First-principles data

Compound, Case, Theory, Remark, ¹⁷O quadrupole coupling constant (C_Q) [MHz], Electric-field-gradient (EFG) asymmetry η
a-InGaZnO4 cooled at a rate of 270 × 10¹² K/s, "O atom (bonded to 2 In and 2 Zn; 2.56 Å from the defect) at interstitial H (charge +1; as a hydroxyl; nearest metals In at 2.6 Å, In at 2.7 Å, In at 2.8 Å, Ga at 2.8 Å and Zn at 2.9 Å)", r2SCAN, such values missed their lab check; a learned potential made the glass; includes a lasting rearrangement of the glass, 3.30, 0.72